Compound & System & Method & Mean travel of the anions relative to the cations [Å] & Effective charge of an anion over its travel [e] \\
\hline
polar o-Hf0.5Zr0.5O2 co-doped on the cation sublattice with Sr (6.25%) and W (6.25%) & stress-free, one SQS (Hf14Zr14Sr2W2O64), homogeneous switching, polar layers become spacers and spacers become polar & r2SCAN+rVV10 & 0.562 & -1.98 \\
Ca and Si co-doped wurtzite AlN (16.7% and 16.7% of cation sites, respectively) & (0001) thin film, in-plane biaxial strain +3%, one Al32Ca8Si8N48 quasirandom supercell, homogeneous ferroelectric switching along the path through the planar h-BN-like configuration & r2SCAN+rVV10 & 1.067 & -3.10 \\